{"formula": "CaLaSi2", "case": "thin film exposing the (001) face, around 13 Å in thickness, indices relative to the ordered structure's axes, outermost Si exchanged for Ge", "xc": "DFT-PBEsol", "mean distance to the nearest neighbour [Å]": 2.737, "height between the outermost atoms [Å]": 12.08, "distance from a replaced site to the nearest atom of the rest of the film [Å]": 2.437}
{"formula": "TaNb7AsP7", "sg": "P2", "case": "neutral missing niobium atom (V_Nb) (site 1 of 5), vs. pure elements, 32 atoms/cell", "xc": "PET-OMAD-S (machine-learned potential)", "formation energy [eV]": 4.00}